Computed values

monoclinic LiSc2NbO6 (space group P21/c) / DFT-PBEsol / V/N: 10.9 Å³ per atom